Simulation summary

Formula & System & Theory & Remark & Result \\
\hline
atomic nitrogen on Ru(10-11) & most favorable site, 1.5 N atoms nm⁻² & rev-vdW-DF2 & - & vibrational wavenumber of N in the frozen host (lowest of its three modes) 323 cm^-1; middle of the three vibrational frequencies of N (host atoms fixed) 366 cm^-1; highest of the three N normal-mode frequencies in a rigid host 410 cm^-1 \\
transition state of nitrogen in-diffusion at the Ni–Si-terminated NiSi(010) surface & axes b < a < c, the most weakly bound atom of an adsorbed layer of 10.4 N atoms/nm² (6 per cell), with the others left on the surface, between its most stable site on the surface and that up to 2.15 Å deep & rev-vdW-DF2 & the saddle leads to a state with a displaced host atom & smaller of the two nitrogen normal-mode frequencies transverse to the reaction path with the host immobilized 615 cm^-1; N vibrational frequency (higher of two transverse modes, frozen lattice) 812 cm^-1 \\
interstitial N atom beneath the Al$_3$Ta(110) surface with Al termination & 1.4 N nm⁻², minimum-energy site for 2.15 Å ≤ depth ≤ 5 Å & rev-vdW-DF2 & - & vibrational wavenumber of N in the frozen host (lowest of its three modes) 441 cm^-1; middle of the three vibrational frequencies of N (host atoms fixed) 454 cm^-1; highest of the three N normal-mode frequencies in a rigid host 490 cm^-1 \\
atomic N on the Cu(111) surface & the most weakly bound atom of an adsorbed layer of 5.9 N atoms/nm² (3 per cell), with the others left on the surface, most stable site & rev-vdW-DF2 & this atom moved to a lower site on the surface, so it may no longer be the most weakly bound; metastable, as a structure with two adatoms bonded lies lower & vibrational wavenumber of N in the frozen host (lowest of its three modes) 359 cm^-1; middle of the three vibrational frequencies of N (host atoms fixed) 473 cm^-1; highest of the three N normal-mode frequencies in a rigid host 631 cm^-1 \\